compound & space group & case & theory & cell volume per atom [A^3/atom] \\
\hline
Co$_{3}$Ru$_{3}$Al$_{5}$Ge & Cmmm, #65 & 2 + 2 superlattice & MACE-MPA-0 (machine-learned potential) & 12.7 \\